Calculated properties

We ran r²SCAN+D4 on K2AsOF5 [I4mm] and found that its formation energy from the elements is -2.6 eV per atom.
When YCoH6 [#166] is calculated with RPA@r²SCAN, the formation energy from the elements is -0.3 eV per atom.
We ran DFT-LDA on MoSi2-type Ti2Pd [I4/mmm] and found that its formation energy from the elements is -0.5 eV per atom.
We ran vdW-DF3-opt2 on Rh4ZnGe2 [P4/mmm] (remark: doubtful: it includes the strain energy of another functional's geometry) and found that its formation energy from the elements is -0.5 eV per atom.
When K2AuCl4 [#123] is calculated with GGA-PBEsol, the formation energy from the elements is -1.3 eV per atom.
When Mg2AlB6 [#166] is calculated with PET-OMAD-S (machine-learned potential), the formation energy from the elements is -0.1 eV per atom.
When Ti2AgB2 [Cmmm] is calculated with AM05 (remark: doubtful: it includes the strain energy of another functional's geometry), the formation energy from the elements is -0.6 eV per atom.
When Zr3SeS [#63] is calculated with r²SCAN+rVV10, the formation energy from the elements is -1.4 eV per atom.